First-principles data

Formula	Symmetry	Case	Theory	Remark	Work function [eV]
monoclinic Mg<sub>4</sub>Pt<sub>2</sub>Ga<sub>3</sub> (100)	#12	13.6 Å thick layer	HSE06 hybrid DFT	-	3.10
orthorhombic Pd<sub>2</sub>Al (001)	#62	11.7 Å thick layer	r2SCAN meta-GGA	-	4.44
Hf5Fe4Pd	P4/mmm	(101) surface, 6.0 Å film	DFT (PBEsol)	-	4.00
CrRuIrGa	-	(110) film, about 10 Å thick	optB88-vdW	not the ground state	4.78